Calculated properties

CdLaAg2 (R-3m) was studied in TPSS, where its formation energy from the elements equals -0.24 eV/atom.
Pd2Cl3F5 (Cm) was studied in PET-MAD-S 1.6 (machine-learned potential), where its formation energy from the elements equals -0.99 eV/atom.